{"compound": "La3YSc2Se3S3", "space_group": "Cm", "method": "DFT (r2SCAN)", "volume [A^3/atom]": 23}
{"compound": "tetragonal Al3Co2Mn", "space_group": "No. 123", "method": "DFT (PBEsol)", "magnetic moment per atom [μ_B/atom]": 0.3}
{"compound": "monoclinic KRbSe4SrZn2", "space_group": "No. 8", "method": "r2SCAN+D4", "theoretical smallest valence-to-conduction band gap at the same k-point [eV]": 2.208}
{"compound": "Sc2P", "space_group": "P4/nmm", "method": "r2SCAN+rVV10", "volume [A^3/atom]": 18}